Computed values

Al<sub>5</sub>NAsP<sub>2</sub>Sb [#8]; hybrid DFT (HSE06); ΔH<sub>mix</sub> relative to Al<sub>5</sub>NAs<sub>3</sub>Sb (Cm) and Al<sub>5</sub>NP<sub>3</sub>Sb (Cm) 5.423 meV atom⁻¹
Al<sub>5</sub>NAs<sub>2</sub>PSb [#8]; LAK (remark: doubtful: it includes the strain energy of another functional's geometry); ΔH<sub>mix</sub> relative to Al<sub>5</sub>NAs<sub>3</sub>Sb (Cm) and Al<sub>5</sub>NP<sub>3</sub>Sb (Cm) -1.749 meV atom⁻¹